Computed values

HSE06 predicts that CdMnGa₄S₈ (P4̄) has a calculated Eg (direct) of 3.36 eV.
HSE06 gives Na₃NbF₈ (C2/c) a calculated Eg (direct) of 6.30 eV and a calculated band gap in the presence of spin-orbit coupling of 6.25 eV.
r2SCAN+rVV10 predicts that C₁₄H₁₀N₂O₅Zn (P2/c) has a calculated Eg (direct) of 1.97 eV.
HSE06 predicts that Ca₂PO₃N (Pnma) has a calculated Eg (direct) of 5.48 eV and a calculated band gap in the presence of spin-orbit coupling of 5.48 eV.
r2SCAN+rVV10 predicts that C8H6O4 (P-1) has a calculated Eg (direct) of 2.89 eV.
HSE06 predicts that ZnCrSi₄O₁₀ (P4/ncc) has a calculated Eg (direct) of 4.44 eV.
r²SCAN predicts that Li₂Ag₂TiS₄ (I4̄2m) has a calculated Eg (direct) of 1.90 eV.
HSE06 predicts that CsK₂HgCl₅ (Immm) has a calculated Eg (direct) of 3.57 eV, a calculated band gap in the presence of spin-orbit coupling of 3.16 eV and a calculated minimum vertical band gap in the presence of SOC of 3.55 eV.
HSE06 predicts that C₅H₉NOS (P2₁/c) has a calculated Eg (direct) of 5.08 eV and a calculated band gap in the presence of spin-orbit coupling of 5.04 eV.
HSE06 predicts that SrYO(BO₃) (Pnma) has a calculated Eg (direct) of 5.90 eV and a calculated band gap in the presence of spin-orbit coupling of 5.90 eV.
HSE06 gives NaAlGeSe₃ (P2₁/m) a calculated Eg (direct) of 1.80 eV and a calculated band gap in the presence of spin-orbit coupling of 1.58 eV.
HSE06 gives ordered Sr₀.₈Ca₀.₂F₂ (I4/m) a calculated Eg (direct) of 9.19 eV and a calculated band gap in the presence of spin-orbit coupling of 9.06 eV.